Simulation summary

- C$_{10}$H$_{18}$Cl$_{4}$N$_{4}$O$_{2}$W in C2/c, #15: r2SCAN+rVV10 cohesive energy E$_{c}$ including the spin-orbit interaction 4.34 eV atom⁻¹
- LaCuHf2N4 in Cmcm: r²SCAN cohesive energy E$_{c}$ including the spin-orbit interaction 6.38 eV atom⁻¹
- C$_{8}$H$_{16}$Cl$_{2}$O$_{2}$Pt in C2/c, #15: r2SCAN+rVV10 cohesive energy E$_{c}$ including the spin-orbit interaction 4.17 eV atom⁻¹
- K2Ta3Cl9 in C2/m: r2SCAN+rVV10 cohesive energy E$_{c}$ including the spin-orbit interaction 4.45 eV atom⁻¹
- HfMgK$_{2}$S$_{4}$ in P2/m, #10: r²SCAN cohesive energy E$_{c}$ including the spin-orbit interaction 4.36 eV atom⁻¹
- PtRb$_{2}$Cl$_{4}$ in P4/mmm, #123: r2SCAN+rVV10 cohesive energy E$_{c}$ including the spin-orbit interaction 3.38 eV atom⁻¹
- IrLi$_{4}$O$_{5}$ in P-1, #2: r²SCAN cohesive energy E$_{c}$ including the spin-orbit interaction 4.39 eV atom⁻¹
- HfCa$_{3}$Na$_{2}$O$_{6}$ in C2/m, #12: r²SCAN cohesive energy E$_{c}$ including the spin-orbit interaction 5.62 eV atom⁻¹